Simulation summary

| Formula | Space group | System | Method | Remark | Result |
|---|---|---|---|---|---|
| Al2LiNbO6 | R3 | - | DD-r2SCANH | - | calculated minimum direct band gap 6.295 eV |
| Ti5Nb3 | P4/mmm | - | PET-OMAD-S (machine-learned potential) | - | softest optical mode frequency at q = 0 (negative if unstable) 43.49 cm⁻¹ |
| RuSi2Ti2 | Immm | under biaxial strain of +1.6% in the (001) plane | r2SCAN+SOC | - | density of states within about 0.2 eV of the Fermi energy 0.674 states/eV per atom; strain energy 10.36 meV atom⁻¹; average in-plane stress (tensile positive) 6.830 GPa |
| TiV5 | P-3m1 | - | PET-MAD-S 1.6 (machine-learned potential) | - | elastic stiffness c44 27.55 GPa; Hill-averaged Poisson ratio 0.442; v_L (polycrystal) 4.910 km/s; transverse acoustic velocity v_T in polycrystalline form 1.589 km/s; Debye characteristic temperature from elastic data 223.5 K |
| NZnZr2 | R-3m | - | DFT (LDA) | - | density of states within about 0.2 eV of the Fermi energy 0.597 states/eV per atom; mean magnitude of the group velocity on the Fermi surface 3.296 10⁵ m/s |
| MgO6TeZr | P312 | - | PET-MAD-S 1.6+D3(BJ) (machine-learned potential) | without LO-TO splitting | highest phonon wavenumber at q = 0 (without LO–TO splitting) 681 cm⁻¹ |
| rock-salt SrTe | - | - | vdW-DF3-opt1 | - | atomic volume 36 Å³/atom |
| CrInO2 | R-3m | under biaxial strain of +1.5% in the (11-20) plane | DFT (LDA) | - | density of states within about 0.2 eV of the Fermi energy 0.401 states/eV per atom; mean magnitude of the group velocity on the Fermi surface 2.204 10⁵ m/s; maximum atom-resolved spin moment 2.539 μB |